Calculated properties

Formula  Symmetry  Case  Functional  Remark  Result
(001) tetragonal Mg₈Ga surface  I4/mmm, no. 139  d_slab = 6.6 Å  HSE  -  density of states N(E) averaged over approximately E_F ± 0.2 eV 0.510 states/eV per atom
(010) orthorhombic Zr₃S surface  Cmcm, no. 63  d_slab = 10.0 Å  GGA-PBEsol  -  density of states N(E) averaged over approximately E_F ± 0.2 eV 1.100 states/eV per atom
(10-10) hexagonal La₂Pd₃Zn₆ surface  P-62m, no. 189  d_slab = 13.2 Å  r²SCAN  doubtful  density of states N(E) averaged over approximately E_F ± 0.2 eV 0.473 states/eV per atom
(100) tetragonal LaAu₂GaSn surface  P4/nmm, no. 129  d_slab = 4.5 Å  r²SCAN+SOC  -  density of states N(E) averaged over approximately E_F ± 0.2 eV 0.628 states/eV per atom
(001) orthorhombic Au₆Ag₅Ge surface  Immm, no. 71  d_slab = 12.2 Å  r²SCAN  doubtful: the k-mesh, or the interpolation on it, may be too coarse  density of states N(E) averaged over approximately E_F ± 0.2 eV 0.238 states/eV per atom
TaV3Te8  R-3m  sheet, 2 layers  LDA  -  density of states N(E) averaged over approximately E_F ± 0.2 eV 0.393 states/eV per atom; spin polarization P close to the Fermi level 3.40 %; maximum local spin moment 1.359 Bohr magnetons
tetragonal HfNbAg  P4/nmm, no. 129  -  HSEsol+SOC  -  density of states N(E) averaged over approximately E_F ± 0.2 eV 0.644 states/eV per atom
(110) tetragonal ZrTaIr₂ surface  P4/mmm, no. 123  d_slab = 10.5 Å  r²SCAN  -  density of states N(E) averaged over approximately E_F ± 0.2 eV 0.920 states/eV per atom
(100) tetragonal Gd₂BiO₂ surface  I4/mmm, no. 139  d_slab = 7.7 Å  HSE  doubtful  density of states N(E) averaged over approximately E_F ± 0.2 eV 0.134 states/eV per atom; spin polarization P close to the Fermi level 5.81 %
(110) monoclinic Ge₃Se₄ surface  C2/m, no. 12  d_slab = 10.7 Å  HSE  -  density of states N(E) averaged over approximately E_F ± 0.2 eV 0.136 states/eV per atom
(101) tetragonal Co₃PdNi₂ surface  P4/mmm, no. 123  d_slab = 7.3 Å  GGA-PBEsol  -  density of states N(E) averaged over approximately E_F ± 0.2 eV 1.357 states/eV per atom; spin polarization P close to the Fermi level -76.18 %; maximum local spin moment 1.941 Bohr magnetons
tetragonal La₃RhSe₂  I4/mmm, no. 139  -  r²SCAN  -  density of states N(E) averaged over approximately E_F ± 0.2 eV 0.712 states/eV per atom
LaPd2Sn2  C2/m  (100) surface, 8.4 Å film  r²SCAN+SOC  -  density of states N(E) averaged over approximately E_F ± 0.2 eV 0.746 states/eV per atom
rhombohedral NiI₃  R-3, no. 148  two-dimensional crystal, 2-layer  r²SCAN+rVV10  doubtful: the cells may differ in a second way, such as a distortion that only some of them made, so their differences needn't come from the stated change  density of states N(E) averaged over approximately E_F ± 0.2 eV 0.755 states/eV per atom
(100) monoclinic Ag₃Al surface  C2/m, no. 12  d_slab = 8.0 Å  HSE  doubtful: the cells may differ in a second way, such as a distortion that only some of them made, so their differences needn't come from the stated change  density of states N(E) averaged over approximately E_F ± 0.2 eV 0.312 states/eV per atom
(100) tetragonal ZrInTe surface  I4/mmm, no. 139  d_slab = 8.0 Å  r²SCAN+SOC  doubtful  density of states N(E) averaged over approximately E_F ± 0.2 eV 0.656 states/eV per atom
Pt₂Cu  -  slab cut parallel to the (001) plane, t ≈ 11 Å, outermost Pt atoms replaced with Al  LDA  -  density of states N(E) averaged over approximately E_F ± 0.2 eV 0.589 states/eV per atom
(11-20) rhombohedral CoCu₆Al surface  R-3m, no. 166  d_slab = 8.0 Å  HISS  -  density of states N(E) averaged over approximately E_F ± 0.2 eV 0.245 states/eV per atom; spin polarization P close to the Fermi level -2.53 %; maximum local spin moment 1.950 Bohr magnetons
RhPt₂Al₃  -  slab cut parallel to the (110) plane, t ≈ 8 Å, outermost Al atoms replaced with Ti  r²SCAN  -  density of states N(E) averaged over approximately E_F ± 0.2 eV 0.464 states/eV per atom
Mo3Ge2Si4  I4/mmm  (110) surface, 9.1 Å film  HSE  -  density of states N(E) averaged over approximately E_F ± 0.2 eV 0.311 states/eV per atom
(100) orthorhombic BaNi₂Si surface  Pmmn, no. 59  d_slab = 10.0 Å  GGA-PBEsol  -  density of states N(E) averaged over approximately E_F ± 0.2 eV 0.594 states/eV per atom
(10-11) hexagonal MnSn surface  P6/mmm, no. 191  d_slab = 4.2 Å  HSE  doubtful  density of states N(E) averaged over approximately E_F ± 0.2 eV 0.409 states/eV per atom; spin polarization P close to the Fermi level 4.38 %
(11-20) rhombohedral BaSrPtZn surface  R3m, no. 160  d_slab = 4.4 Å  GGA-PBEsol  -  density of states N(E) averaged over approximately E_F ± 0.2 eV 0.368 states/eV per atom
Zr₃Fe₂Au  -  slab cut parallel to the (101) plane, ≈9-Å-thick layer, indices in the ordered crystal's lattice basis  GGA-PBEsol  -  density of states N(E) averaged over approximately E_F ± 0.2 eV 1.073 states/eV per atom